Calculated properties

Calculations on Y substituting for La in La2Sn2O7 (space group Fd-3m) (1 in 8) with MVS yield a theoretical widest DOS gap near the Fermi level E_F of 4.099 eV and a theoretical energy gap between occupied and unoccupied states of 4.099 eV. In the lab, undoped La2Sn2O7 (cubic, Fd-3m) shows an optical gap of 3.93 eV (hydrothermal powder, 13 nm crystallites, from absorption edge, UV-vis diffuse reflectance).

Calculations on AlLaLi2O4 (space group I-42m) with hybrid DFT (HSE06) yield a theoretical widest DOS gap near the Fermi level E_F of 6.621 eV and a theoretical energy gap between occupied and unoccupied states of 6.621 eV.